| formula | symmetry | case | theory | remark | result |
|---|---|---|---|---|---|
| Sn₂WMo₂S₁₀ | P1 | neutral W_Mo center, 30-atom cell, from the pure elements | DFT-HSE06 | doubtful: it includes the strain energy of another functional's geometry | E_form 0.14 eV |
| Ba4PtAg2 | C2/m | (110) surface, 9.0 Å film | HSE12s | - | DOS within ~0.2 eV of EF 0.670 states/eV per atom |
| In₂Ga₂STe₅ | Cm | neutral Vac_Ga center (site 2 of 2), 30-atom cell | DFT (LDA) | - | calculated largest Eg near the Fermi energy 0.252 eV; calculated gap between the highest occupied and lowest unoccupied levels 0.000 eV |
| ZrTiSe2Te2 | P2/m | - | rVV10 | - | compression modulus 33 GPa |
| Sn₂GeS₂Se₄ | - | two-dimensional (2D) nanosheet | DFT-r2SCAN | - | calculated largest Eg near the Fermi energy 0.765 eV; calculated gap between the highest occupied and lowest unoccupied levels 0.765 eV |
| ScAs3S6 | P21/m | Sn substituting for As (site 1 of 3), 1 in 12 | HSE06+D3(BJ) | - | calculated gap between the highest occupied and lowest unoccupied levels 0.000 eV |
| vysotskite (palladium sulfide) | P4₂/m | Ni_Pd center (site 3 of 3), 1 in 16 | DFT-HSE06 | - | substitution energy 0.08 eV |
| TiTaWRu | P4mm | - | DFT-r2SCAN | - | DOS within ~0.4 eV of EF 0.538 states/eV per atom |
| Rh₃IrGe₄ | Pm | - | DFT-HSE06 | - | DOS within ~0.4 eV of EF 0.360 states/eV per atom |
| Mo₂Ga₂C | P6₃/mmc | Al_Mo center, 1 in 16 | r2SCAN+D3(BJ)-ATM | - | DOS within ~0.4 eV of EF 0.386 states/eV per atom |
| A15 V₃Pd | Pm3̄n | As_Pd center, 12.5% As | DFT-HSE06 | - | DOS within ~0.4 eV of EF 0.681 states/eV per atom |
| LaGa₃ | C2/m | (001) facet, 6.9 Å film | r2SCAN+D4 | - | DOS within ~0.2 eV of EF 0.622 states/eV per atom |